DFT results

rutile titanium dioxide, substitutional F impurity at the O site paired with a substitutional Mg impurity at the Ti site, charge 0, spin 1/2, about C1 symmetry, nucleus: O with 3 Ti at 1.93 to 2.00 Å, 2.71 Å from the atom with the most spin, mean of 2 alike by HSE (remark: this charge is never the stable one) → Fermi contact hyperfine coupling a_iso of ¹⁷O -3.62 MHz, A_dip(¹⁷O) (A∥ = A_iso + 2A_dip) -3.82 MHz, ¹⁷O CQ 1.62 MHz, nuclear quadrupole coupling asymmetry η 0.77, atomic spin population (Voronoi partitioning) 0.020 electrons, PAW-sphere s spin population of the atom 0.001 electrons
cubic diamond (carbon), substitutional W dopant, charge 0, spin 1, about Td symmetry, nucleus: C with 4 C at 1.52 to 1.55 Å, 3.94 Å from the atom with the most spin, mean of 12 alike by PBEsol on HSE06 geometries → isotropic HFCC for ¹³C 1.60 MHz, dipolar part of the ¹³C hyperfine interaction, (A∥ − A_iso)/2 0.47 MHz, atomic spin population (Voronoi partitioning) 0.004 electrons
the product complex of the gas-phase ligand exchange RhH2Cl + BH3 → RhH3 + BH2Cl, singlet by ωB97X-D3(BJ) → Rh–Cl separation for the bond that undergoes scission in the reaction 2.59 Å, Mayer bond order of the Rh–Cl bond broken in the reaction 0.28, B–H separation for the bond that undergoes scission in the reaction 2.05 Å, Mayer bond order of the B–H bond broken in the reaction 0.12, r(Rh–H) for the bond made in the reaction 1.51 Å, MBO(Rh–H) for the bond formed during the reaction 0.83
α-alumina, substitutional Ca impurity at the Al site paired with a substitutional Zr impurity at the Al site, charge +2, spin 1, about C1 symmetry, nucleus: O with 4 Al at 1.87 to 2.19 Å and 1 O at 2.14 Å, with the most spin, mean of 2 alike by r2SCAN on HSE06 geometries (remark: in a test radical the isotropic part was over 25% off the all-electron value) → Fermi contact hyperfine coupling a_iso of ¹⁷O -38.5 MHz, A_dip(¹⁷O) (A∥ = A_iso + 2A_dip) -37.0 MHz
amorphous SiO2 with 4.1 OH/nm², band of the bend of OH bonded to Si (mixed with the Si-O stretch of OH bonded to Si; 2 modes per cell) at the reacting site before the step O-H* + O-HfI3* → (O)2HfI2* + HI (earlier: HfI4 binds at O-H and loses I as HI), 1.5 nm² supercell by rev-vdW-DF2 (remark: such values missed their lab check in r2SCAN+rVV10; one small patch, and a learned potential made the glass) → harmonic freq. (intensity-weighted avg.) 903 cm-1
wurtzite GaN (P63mc), Cd on Ga's site next to interstitial Ga, charge +2, atom: N with 3 Ga at 1.88 to 1.96 Å and 1 Cd at 2.05 Å, 2.1 Å from the defect by r²SCAN → ground-state q_Bader(N) -1.56 e, N Bader charge variation ΔQ with respect to the perfect lattice 0.05 e
unfunctionalized NiAl(110), ordered monolayer of the carboxylic acid C3H6O2 (R-COOH → RCOO* + ½ H2, R = ethyl) by optB88-vdW on rev-vdW-DF2 geometries (remark: not checked against measurements; a small difference, which magnifies errors) → ΔE per added molecule (3.46 → 4.33 molecules/nm², ΔE < 0 favorable) -2.0 eV
CH3CH2I(a) → CH2CH2I(a) + H(a) on the Rh(111) surface with a preadsorbed iodine density of 5.0 atoms/nm², 1.01 nm² surface supercell by rev-vdW-DF2 (remark: not checked against measurements; an adsorbed state may be short-lived) → reaction energy with each species adsorbed separately 0.61 eV
rhenium (Re) (P63/mmc, No. 194), free-standing 3.11 nm thick (10-10) film, 26 atomic layers, Re termination top and bottom, bulk-truncated d12 = 0.80 Å by PBEsol + non-self-consistent spin-orbit coupling on rescaled r2SCAN geometries → density of states at the Fermi level 0.749 states/(eV atom)
amorphous In-Ga-Zn oxide (In:Ga:Zn = 1:2:1), O atom (bonded to 1 In, 1 Ga and 1 Zn; 2.84 Å from the defect) at an O vacancy holding one H (charge -1; as H on metal; the missing O was bonded to 1 In, 1 Ga and 1 Zn; nearest metals Zn at 1.7 Å, Ga at 1.9 Å, In at 2.6 Å, Ga at 3.0 Å and Ga at 3.4 Å) by r²SCAN (remark: not checked against measurements; a learned potential made the glass; it may ionize in a larger cell; metals trap two of the electrons, and in HSE06 such forms are almost never as stable as charge +1; without the cell's charged background, about 0.2 eV higher per unit of positive charge; with the core hole its sign may differ) → initial-state O 1s binding energy relative to the average for oxygen in the defect-free film -0.09 eV, O 1s binding energy shift in the initial-state approximation, relative to the same atom without the defect -0.33 eV
amorphous La2Si2O7, reaction Si-O + HBr → Si-Br + H-O of one molecule with one Si-O bond, at one 1.66 Å bond picked for a low transition state, with the attacked Si bonded to 4 O, and the leaving O to 2 Si at an angle of 123° to the bond by PBE0-D3(BJ) on r2SCAN+rVV10 geometries (remark: a learned potential made the glass; the highest of 2 saddles) → computed Eg(Γ) at the transition state 6.64 eV
a-C:H (36% H) containing one added Ag atom, q = -1, midgap Fermi level, mean over the most stable site in each supercell by DD-PBE0 on r2SCAN geometries (remark: not checked against measurements; the glass is a bond-switching model; the glass settled further in some cells) → E_sol vs. isolated Ag atom 0.74 eV
Si0.5Ge0.5(100)-(2×1), with one H on each dimer atom, etch step (*Si)GeH3 → *SiH + GeH2(g) (GeH2 leaving; once the site has reacted with 2 H2), at the Ge that starts bonded to H at 1.53, H at 1.53, H at 1.54 and Si at 2.40 Å, whose 1.53 Å bond breaks, whose 2.40 Å bond breaks, 1.22 nm² cell by r2SCAN+rVV10 (remark: may include the relief of strain in an etched pit; one random arrangement of the alloy) → new Si-H bond length in the product 1.49 Å
β-Ga2O3 (C2/m), Ge on Ga's site next to Zn on Ga's site, in its lowest form at each charge by r²SCAN (remark: the supercell may bias an open shell's anisotropy; not checked against measurements) → dE_f/dε_∥ ((001) biaxial strain, tension positive, charge state +1, EF = E_VBM) -63 meV/%, strain coefficient of the formation energy for uniaxial stress along [100], tension positive, charge state q = +1, EF = VBM -31 meV/%
SiCl2(a) → SiCl(a) + Cl(a) on Si-terminated Mo3Si(110) predosed to a coverage of 14.8 F atoms/nm², 1.35 nm² surface supercell by optB88-vdW//rev-vdW-DF2 (remark: not checked against measurements; the surface itself rearranges; the layer rearranges into a lower form than its reference; the layer rearranges into a higher form than its reference, and a lower one may exist; the layer has a lower arrangement that the search missed; may include a further rebuilding of the surface) → reaction energy with each species adsorbed separately 0.07 eV
monoclinic hafnium oxide (P21/c, No. 14), substitutional Ti impurity at the Hf site paired with a Li interstitial defect, charge 0, spin 1/2, about C1 symmetry, nucleus: Hf with 7 O at 2.06 to 2.26 Å, 3.39 Å from the atom with the most spin by PBEsol on HSE06 geometries (remark: hardly checked against measurements for such a metal; the isotropic part lacks core polarization) → ¹⁷⁷Hf Fermi contact hyperfine interaction 8.83 MHz, ¹⁷⁷Hf anisotropic hyperfine parameter b (A∥ = a + 2b) 0.30 MHz
ordered Ga0.75Al0.25P (P-43m, No. 215), substitutional Pt impurity at the Ga site, ordered alloy, elemental reference states for all atomic chemical potentials by rev-vdW-DF2 with HSE06 band edges (remark: not checked against measurements) → energy of defect formation with the Fermi level at the gap centre 1.93 eV, most stable charge state with the Fermi level at midgap -1 e
InN (P63mc) with S on 2.78% of the N sites (8.9×10²⁰ cm⁻³), periodic array of neutral dopants, at the undoped r2SCAN lattice, no spin-orbit coupling by TASK on r2SCAN geometries (remark: the same calculation in HSE06 missed its lab check) → Fermi level relative to the valence band maximum 2.117 eV, shift of the absorption edge to higher energy 1.696 eV, electron effective mass from the plasma frequency 0.391 m0, Drude plasma frequency 1.77 eV
ordered Hf0.5Zr0.5O2 (Pc, No. 7), substitutional C impurity at the O site paired with a substitutional Ti impurity at the Hf site, polar orthorhombic phase, Hf and Zr in alternate (001) planes, charge -2, on the O site with 2 Hf at 2.12 to 2.24 Å and 2 Zr at 2.15 to 2.26 Å, atom: C with 1 Ti at 1.88 Å, 2 Zr at 2.16 to 2.21 Å and 1 Hf at 2.21 Å, part of the defect by HSE06 ΔSCF on r2SCAN geometries (remark: such values missed their lab check) → C 1s BE shift referenced to the carbon-on-oxygen defect with charge -2 0.56 eV
gas-phase dissociative electron attachment e⁻ + CrCpF → CrF + Cp⁻ by B2GP-PLYP-D3(BJ)//ωB97X-D3(BJ) (remark: not checked against measurements) → Eth (thermochemical, 0 K) 1.45 eV
β-Si3N4(10-10) with NH2 and NH coverages of 4.5 and 4.5 nm⁻², etch step (*N)3Si(NH2) + HCl(g) → (*N)3SiCl + NH3(g) (HCl replacing NH2), 1.32 nm² supercell by HSE06-D3(BJ)//r2SCAN+rVV10 with a ωB97M-V cluster correction (remark: r2SCAN+rVV10 missed its lab check on barriers; a higher saddle may lie on the way; a lower path may exist; the saddle covers only a later part of the step) → relative TS energy (separated reactants = 0) -0.08 eV
indium gallium oxide (amorphous, 1 In per 5 Ga), Ga atom (with a share of the trapped electrons; neighbours O at 1.89, 1.90 and 1.92 Å; nearest metal In at 2.66 Å; 1.52 Å from the defect) at an O vacancy (charge 0; the missing O was bonded to 1 In and 2 Ga; nearest metals Ga at 1.5 Å, In at 1.8 Å, Ga at 2.3 Å, Ga at 3.2 Å and Ga at 3.4 Å) by r²SCAN (remark: a learned potential made the glass) → s-electron gain inside the atomic sphere vs. the same atom with no defect 0.11
initially bare Si(100), with buckled dimers (p(2×2)), after adding 13.5 F per nm², one impact of a neutral 25 eV Kr atom, incident along the normal, aimed at a point 0.1 Å from the highest Si atom, on a line that passes 1.30 Å from F 0.8 Å above the top and 1.50 Å from F 0.6 Å above the top, slab at 0 K, depths below the host's highest atom, negative above it by r2SCAN molecular dynamics (remark: one trajectory, not a mean) → projectile kinetic energy Ek at time 1.3 fs 25.03 eV, projectile kinetic energy Ek at time 9.8 fs 24.84 eV, projectile kinetic energy Ek at time 18.5 fs 23.15 eV, projectile kinetic energy Ek at time 27.9 fs 16.16 eV, projectile kinetic energy Ek at time 34.7 fs 7.94 eV, projectile kinetic energy Ek at time 46 fs 1.53 eV
amorphous In-Ga oxide (In:Ga = 1:2), O atom (bonded to 1 In and 2 Ga; 3.44 Å from the defect) at interstitial H (charge +1; as a hydroxyl; nearest metals Ga at 2.4 Å, Ga at 2.5 Å, In at 2.5 Å, Ga at 2.6 Å and In at 2.8 Å) by r²SCAN (remark: such values missed their lab check; a learned potential made the glass) → ¹⁷O quadrupole coupling constant (C_Q) -4.96 MHz, asymmetry parameter of the nuclear quadrupole interaction 0.77